First-principles data

CCHCHCCHCC_ads on ruthenium (10-15) by rev-vdW-DF2 => shortest bond from adsorbate C to surface Ru 1.98 Å, longest C-C bond length within the adsorbate 1.45 Å